Simulation summary

When Y(SeO4)F (space group C2/m) is calculated with r2SCAN shifted to the HSE06 gap, the refractive index at long wavelengths is 1.67, the electronic permittivity is 2.79, the refractive index at 589 nm is 1.69, the birefringence at long wavelengths is 0.055, the birefringence at 589 nm is 0.058 and the Abbe number is 58.
We ran DFT (r2SCAN) on Pb₃Au (space group I4̄2m) and found that its reflectance (450 nm) is 72 %, its reflectance (550 nm) is 73 %, its reflectance (633 nm) is 74 % and its reflectance (650 nm) is 74 %.